Computed values

Task: estimate the r²SCAN result for an oxygen vacancy near the a-SiO₂/β-Ga₂O₃(2̄01) interface (1.5 Å into the amorphous SiO2 from interface 1, total charge 0, reaction: among the atoms of Si-Si + H2O, a step that breaks Ga-O and O-H and forms Si-H and Si-O) (remark: one path at one site in one model; a more direct path may be much lower; an end point may not be fully relaxed; may include a change elsewhere in the stack; more than one step, with one saddle converged; the path dips below its start; the path dips below its end; only H's modes are counted; not checked against measurements).
Answer: ZPE correction to the forward barrier (H) -0.238 eV, zero-point vibrational energy (ZPVE) correction to the forward barrier height, deuterium case -0.169 eV, ZPE(transition state) − ZPE(final state) for hydrogen -0.159 eV, ZPVE correction to the reverse reaction barrier with D -0.113 eV, zero-point energy contribution to ΔE of reaction, with hydrogen -0.079 eV and reaction ZPE change, products minus reactants, with D -0.056 eV

Task: estimate the r2SCAN+rVV10 result for the reaction O-SiH(NMe2)2* + OH → O-SiH(NMe2)(NMeCH2)* + H2O (hydrogen abstraction by a radical; following O-H* + SiH(NMe2)3 → O-SiH(NMe2)2* + HNMe2; the grafted Si is bonded to one O of the surface) on (101)-oriented alpha-cristobalite SiO₂ with a silanol number of 4.9 OH/nm2 (all single silanols) (simulation box cross-sectional area: 1.63 nm2).
Answer: change in outward dipole moment per cell from the pre-reaction to the post-reaction surface (any gaseous product removed) -0.19 e Å

Task: estimate the HSE06 ΔSCF on r2SCAN geometries result for an In atom (neighbours O at 2.04, 2.05, 2.10, 2.16 and 2.35 Å; nearest metal In at 3.07 Å; 2.32 Å from the defect) at interstitial H (charge +1; as a hydroxyl; nearest metals In at 2.3 Å, Ga at 2.4 Å, Ga at 2.7 Å, In at 3.0 Å and In at 3.2 Å) in amorphous In-Ga oxide (In:Ga = 2:1) (remark: not checked against measurements; a learned potential made the glass; without the cell's charged background, about 0.2 eV higher per unit of positive charge).
Answer: In 3d BE shift vs. mean In BE of the defect-free film 0.00 eV

Task: estimate the BEEF-vdW on rev-vdW-DF2 geometries result for an ordered monolayer of the thiol C10H5F17S (R-SH → RS* + ½ H2, R = 1H,1H,2H,2H-perfluorodecyl) on bare TiC(100) surface (1-molecule cell, 2.68 molecules/nm²) (remark: not checked against measurements).
Answer: grafting energy per molecule from the vapour onto the ungrafted surface (favourable when negative) -1.45 eV and bare-substrate work function 4.64 eV

Q: What does HSE give for a defect pair of oxygen-site nitrogen and magnesium-site sodium in MgO (global-minimum configuration found for each charge state) (remark: the supercell may bias an open shell's anisotropy; not checked against measurements)?
A: The minimum dE_f/dε over defect orientations for biaxial tensile strain in the (001) plane, q = +3, EF at the VBM is -414 meV/%, the biaxial strain coefficient of the defect formation energy ((001) plane, tensile positive), highest value over all orientations, charge state +3, Fermi energy at the valence-band edge is -297 meV/%, the lowest slope of formation energy vs. tensile strain among defect orientations, uniaxial stress along [110], charge +3, Fermi level at the valence band maximum is -242 meV/% and the max ∂E_form/∂ε for [110] uniaxial stress, tension positive, maximum taken over orientations, charge state q = +3, εF = VBM is -106 meV/%.

Q: What does optB88-vdW//rev-vdW-DF2 give for the dissociation step *SiH₃CH₂CHCH₂ → *CH₂CHCH₂ + *SiH₃ on the (110) facet of CoSi₂ terminated by both Co and Si (remark: the same calculation in rev-vdW-DF2 missed its lab check; the path may rise further; it probably has a faster way to split; only an estimate, as no saddle converged)?
A: The intrinsic activation energy of the surface step, from the adsorbed reactant is 1.23 eV and the apparent activation energy relative to the gas-phase reactant is -0.25 eV.

Task: estimate the DD-PBE0 on HSE06 geometries result for a defect pair of indium-site germanium and indium-site magnesium in cubic In₂O₃ (charge +1, spin 1/2, on the In site with 6 O at a mean 2.18 Å and the In site with 6 O at a mean 2.19 Å, about C1 symmetry, nucleus: Ge with 6 O at 1.91 to 1.98 Å, part of the defect, 5.12 Å from the atom with the most spin) (remark: a lower, rearranged state exists; the isotropic part lacks core polarization).
Answer: a_iso(⁷³Ge) 0.21 MHz and b(⁷³Ge) (hyperfine tensor with A∥ = a + 2b) -0.02 MHz

Q: What does r2SCAN+rVV10 give for the band of the Si-N stretch of NH bonded to two Si (mixed with the Si-F stretch of F bonded to Si; one mode per cell) on amorphous Si3N4 with 4.3 F and 4.3 NH per nm² (1.2 nm² cell) (remark: one small patch, and a learned potential made the glass)?
A: The mean internuclear distance r of the bonds taking part in the stretch is 1.691 angstrom, the Cartesian interatomic force constant along the bond is 23.2 eV/Å² and the contribution of the assigned motion to the band is 40 %.

Task: estimate the r2SCAN on HSE06 geometries result for a defect pair of aluminum-site hafnium and aluminum-site titanium in AlN (charge 0, spin 1, about C1 symmetry, nucleus: Al with 4 N at 1.86 to 1.91 Å, 3.2 Å from the atom with the most spin).
Answer: ²⁷Al quadrupolar coupling constant 3.01 MHz and Voronoi spin population of the atom 0.009 electrons

Task: estimate the RPBE result for a single silver adatom at an A-type step, with its square microfacet, on Ir(111) (remark: the same calculation in r2SCAN+rVV10 missed its lab check on barriers).
Answer: diffusion barrier for hops on the terrace above the step 0.089 eV, diffusion barrier for hopping along the lower step edge 0.301 eV, step-descent barrier by hopping, from the upper step edge 0.076 eV and ΔEES for the hopping mechanism, ETS(descent) − ETS(terrace) -0.026 eV

Task: estimate the RPBE//rev-vdW-DF2 result for the reaction Ru(C6H6)(chd)* → Ru(C6H6)* + chd* on Ru(10-15) precovered with 1.2 chd per nm² (1.69 nm² cell, chd: 1,3-cyclohexadiene) (remark: DFT didn't follow the whole path; it binds differently on the clean surface).
Answer: coverage-induced shift of the transition-state energy from its clean-surface value, both relative to the gas phase 0.69 eV

Q: What does PBEsol on r2SCAN+rVV10 geometries give for a free-standing ZrO₂ slab (parent phase: antipolar orthorhombic Pbca, orientation: (001), cation layers: 6) (indexed with a = 10.1 Å, b = 5.3 Å, c = 5.1 Å, 2 × (O → 2 F) per 53 Å² surface cell on each side) (remark: not checked against measurements; the bare film is only metastable)?
A: The formation energy of the F-substituted slab from the clean slab and HF with loss of H₂O, per O replaced by 2 F (negative if favourable) is -2.815 eV.